First-principles data

Formula	System	Method	Remark	Result
wurtzite gallium nitride	Si substitutional on Ga adjacent to a Be substitutional on Ga, charge 0, Cs symmetry, local vibrational mode: the highest of 9, mainly a stretch of N-Si	r2SCAN	-	harmonic wavenumber 810 cm^-1; harmonic frequency with the defect's ²⁸Si replaced by ³⁰Si 803 cm^-1; harmonic vibrational frequency with one ¹⁴N atom 1.76 Å from the defect's Si replaced by ¹⁵N 795 cm^-1
α-cristobalite SiO2(101) with 4.9 single silanols per nm²	band of the O-H stretch of hydrogen-bonded OH bonded to Si (one mode per cell) at the reacting site after the step O-H* + MoCl5 → O-MoCl4* + HCl, 1.6 nm² cell	PBEsol	such values missed their lab check in r2SCAN+rVV10; the product may have lower forms	harmonic wavenumber 3430 cm^-1